First-principles data

1. half-Heusler SnNiZr, (110) face, 6.4 Å slab: DFT-LDA calculated VBM–CBM gap 0.00 eV [lab value: bulk SnNiZr (half-Heusler, F-43m): band gap = 0.66 eV (single crystal, ARPES)]
2. ordered Ga₀.₅Al₀.₅P [P3m1, #156], neutral P-on-Al antisite, pure-element reservoirs, 36-atom supercell: MACE-MPA-0 (machine-learned potential) formation energy E_f 2.54 eV
3. BiCuTeSe [Pmc2₁, #26]: PET-OMAD-S (machine-learned potential) formation energy -0.13 eV atom⁻¹
4. ordered Sn₀.₅Si₀.₅C [P6₃mc, #186], (112̄0) face, 5.0 Å slab: DFT (PBE) ionization potential 4.70 eV
5. rock-salt SnTe [Fm-3m], Br substituting for Te, 1 in 16: DFT (PBEsol) substitution energy E_sub -0.03 eV
6. Mn3W [Fm-3m]: DFT (PBEsol) mass density 12.01 g/cc, average distance from each atom to its closest neighbor 2.502 Å, cell length a 5.778 Å, mean W–neighbor distance (8 nearest neighbors) 2.502 Å, mean Mn–neighbor distance (8 nearest neighbors) 2.502 Å
7. B3 BeS, (110) face, 5.2 Å slab: DFT (r2SCAN) E_surf 0.74 J/m2
8. PtTe [P6₃/mmc, #194]: DFT (r2SCAN) (remark: doubtful) mean carrier speed at the Fermi energy 6.514 10⁵ m/s